Calculated properties

Compound  Space group  Theory  CIELAB lightness L*  a*  Yellowness (b*)  CIELAB chroma C*
orthorhombic Rh$_{6}$In$_{5}$Ga  Cmmm, orthorhombic  DFT (r2SCAN)  74  2  4  5
Yb3Rh3Ga8  Immm  DFT (r2SCAN)  77  2  3  3
tetragonal ScAg$_{2}$Au  I-4m2, tetragonal  DFT (r2SCAN)  74  2  6  7
HfIr6Al5  Immm  DFT (r2SCAN)  74  2  6  6
tetragonal Ti$_{2}$MoRh$_{9}$  P4/mmm, tetragonal  DFT (r2SCAN)  86  1  -4  4
monoclinic NiZr$_{2}$Te$_{4}$  Cm, monoclinic  r2SCAN+rVV10  70  -1  -1  1
Heusler Co$_{2}$NbAl  -  DFT (r2SCAN)  80  -3  -6  7
cubic Mg$_{2}$NiIr  Fm-3m, cubic  DFT (r2SCAN)  82  3  4  5